DFT results

N11Si6Y3 [P4bm], uniaxial [001] strain of -2%; MACE-MPA-0+D3(BJ) (machine-learned potential); strain energy per atom 4.316 meV/atom; uniaxial normal stress (compression negative) -5.907 GPa
AlN3ScY [P3m1]; MACE-MPA-0 (machine-learned potential); volume per atom 11.6 Å3/atom
LiInCl4, sheet; PBEsol; calculated smallest direct gap 3.421 eV
C3NbSiV3 [Immm]; r2SCAN; density ρ 5.827 g/cm³; average nearest-neighbor distance ⟨dNN⟩ 2.099 Å; lattice parameter a 4.458 Å; cell length b 4.562 Å; unit-cell edge length c 8.684 Å; average V-site bond length (6 nearest neighbors) 2.225 Å
Si2N2O [Cmc21], +3% biaxial strain in the (001) plane; r2SCAN; strain energy per atom 25.43 meV/atom; mean in-plane stress (negative in compression) 11.41 GPa
PbS2Se2Sn3, two-dimensional (2D) nanosheet, ε_biax = +0.75% in plane; PBE0@PBE (remark: doubtful); ionization potential (IP) 5.14 eV
Nb2P3Ta [Fdd2], +1.5% biaxial (001) strain at constant perpendicular cell length; PBEsol; strain energy per atom 10.48 meV/atom; mean in-plane stress (negative in compression) 7.350 GPa
Li3Ag2 [P4/mmm]; PBEsol+SOC; N(E) within ~0.2 eV of EF 0.317 states/eV per atom
NbSe2 (niobium(IV) selenide), two-dimensional (2D) nanosheet; PBE (remark: without LO-TO splitting); top zone-centre optical mode 298 cm⁻¹
HgSe3Sn [P3m1], uniaxial [11-20] strain of +3.6%; PBE+D3(BJ); calculated bandgap 0.00 eV
ZnIn2S4 (zinc thioindate), two-dimensional (2D) nanosheet, ε_biax = -1.2% in plane; PBE; lowest optical phonon frequency at Γ (imaginary shown as negative) 19.52 cm⁻¹
C2N3Nb5 [C2/m]; r2SCAN; density ρ 8.031 g/cm³; average nearest-neighbor distance ⟨dNN⟩ 2.187 Å; lattice parameter a 9.937 Å; cell length b 4.419 Å; unit-cell edge length c 7.045 Å; β (conventional cell) 134.8 °